rhombohedral Ge₄Ru₃W (space group R3, rhombohedral) | r²SCAN | ΔE_f: -0.11 eV/atom